Computed values

crystal, space group, functional, ΔE_f [eV atom⁻¹]
YNiAuZn3, "R3m, no. 160", DFT-r2SCAN, -0.5
Nb2V5MnSiB4, "P4cc, no. 103", DFT-r2SCAN, -0.7
Nb16CrAl7C8, "P-6m2, no. 187", DFT-PBEsol, -0.5
InSi3N5, "Cc, no. 9", DFT-r2SCAN, -0.9